When the (001) facet of monoclinic Mo₂As₃ (space group P2₁/m, #11) (8.6-Å-thick slab) is calculated with DFT (LDA), the work function is 4.9 eV. When the (110) facet of tetragonal MgTaNi₂ (space group P4/mmm, #123) (4.3-Å-thick slab) is calculated with SG4, the work function is 4.1 eV. When the (112̄0) facet of rhombohedral Ti₂CuAl₄ (space group R3m, #160) (4.2-Å-thick slab) is calculated with DFT-PBEsol (remark: doubtful: the cells may differ in a second way, such as a distortion that only some of them made, so their differences needn't come from the stated change), the work function is 4.1 eV. When the (001) surface of ZrPtGa2 (space group Pnma) (14.8 Å film) is calculated with DFT-PBEsol, the work function is 4.0 eV.